First-principles data

When In2AlSb3 (C2221, orthorhombic) is calculated with LDA, the energy per atom referenced to the I-4m2 atomic arrangement is -4.997 meV/atom.

We ran MS2 on FeNiB2 (I41md, tetragonal) (remark: doubtful: it includes the strain energy of another functional's geometry) and found that its energy per atom referenced to the I-4m2 atomic arrangement is 2.586 meV/atom.

We ran HSE06 on In2AlAs3 (C222, orthorhombic) (remark: doubtful: it includes the strain energy of another functional's geometry) and found that its energy per atom referenced to the I-4m2 atomic arrangement is -4.489 meV/atom.